DFT results

Crystal	Space group	System	Method	Remark	Result	measured
Bi3O2Se3	I4/mmm, #139	-	G0W0@HSE06 with spin-orbit coupling	-	E_inv (G0W0, negative for inverted bands) 0.74 eV; energy margin of the topological classification (G0W0) 0.74 eV; persistent inversion energy in the single-shot GW approximation 0.74 eV	-
Y3CuO5	P-1	-	r2SCAN meta-GGA	-	net spin moment 0.00 μB per atom	-
LiWN2	P63/mmc	-	r2SCAN meta-GGA	the magnetic order is undecided	net spin moment 0.13 μB per atom	-
Lu2CoRu3	R-3m, #166	(10-11) surface plane	r2SCAN meta-GGA	-	workfunction 3.01 eV	-
BeSn2N2	Pm, #6	-	r2SCAN meta-GGA	-	mass per unit volume 6.37 g cm⁻³; energy relative to the most stable decomposition products 97 meV per atom; cohesive energy 4.29 eV/atom; total DOS at the Fermi energy 0.09 per eV per atom	-
Sr3SnO4	P4/mmm, #123	-	r2SCAN meta-GGA	-	mass per unit volume 5.44 g cm⁻³; energy relative to the most stable decomposition products 205 meV per atom; cohesive energy 4.94 eV/atom	-
magnesium telluride	P4/nmm, #129	spin-paired calculation	r2SCAN+rVV10	-	mass per unit volume 4.01 g cm⁻³; cohesive energy 3.09 eV/atom	MgTe (phase not stated): cohesive energy = 571 kJ/mol (heats of formation); MgTe (wurtzite, P63mc): density = 3.85 g/cm³
SnNb2O5	P1	-	r2SCAN+rVV10	-	calculated band gap 0.00 eV	-
BiTiOsO6	R3	-	HSE06 hybrid DFT	-	maximum local magnetic moment 1.31 μB; saturation magnetization 0.00 T; lowest energy among non-FM spin configurations, referenced to FM -69 meV per magnetic atom	-
ScAlSiO5	Pna21, #33	-	r2SCAN meta-GGA	-	ΔEf -3.33 eV/atom	-
MnPdPt	P4/mmm	-	r2SCAN meta-GGA	-	K0 179 GPa	-
Mg3NTe2	P4/nmm	-	r2SCAN+rVV10	-	net spin moment 0.00 μB per atom	-